First-principles data

## gamma-Si$_{3}$N$_{4}$
HSE06@PBE results
calculated minimum direct band gap: 4.767 eV
lab value: band gap 4.8 eV (c (cubic))